DFT results

hybrid DFT (HSE06) run on Bi2TeO6 in Cmce finished: calculated band gap = 2.84 eV
the Boltzmann equation for a metal (on r2SCAN's electron-phonon coupling, with PBEsol's spin-orbit correction) run on Ca2 Ir1 Sr1 in Pnma, spin-orbit: if heavy finished: phonon-limited resistivity at 300 K in r2SCAN, with any correction for spin-orbit coupling = 56.51 μΩ cm, phonon-limited resistivity at 300 K along the best direction = 41.63 μΩ cm, ratio of the highest to the lowest resistivity by direction = 2.03, mean free path of electrons at 300 K in r2SCAN, with any correction for spin-orbit coupling = 7.4 nm, Drude lifetime of the electrons at 300 K in r2SCAN, with any correction for spin-orbit coupling = 19.8 fs, resistivity at 300 K of a square wire 8 nm wide in r2SCAN, with any correction for spin-orbit coupling = 71.7 μΩ cm
Eliashberg theory (on r2SCAN's linear response, with PBEsol's spin-orbit correction) run on Hf1 N2 Ti1 in R-3m finished: coherence length without defects in r2SCAN, with any correction for spin-orbit coupling = 50 nm, product of λ and the phonons' mean square energy in r2SCAN, with any correction for spin-orbit coupling = 1081 meV², logarithmic mean energy of the phonons that couple = 26.6 meV
DFT (r2SCAN) run on Zr3SnC in Pm-3m, (100) surface finished: surface energy = 1.33 J/m2
DFT (r2SCAN) run on Ti2Cr2C3 in R-3m finished: bulk modulus = 162 GPa
r2SCAN+rVV10 run on Ag1 Ba1 F1 Te1 in P4/nmm finished: volume = 24.6 Å³/atom
DFT (r2SCAN) run on anti-Ruddlesden-Popper Ca4Sb2O finished: magnetic moment = 0.00 μB/atom
DFT (PBEsol) run on In1 Mo1 Zr2 in P4/mmm finished: resistivity at 300 K = 32.6 μΩ cm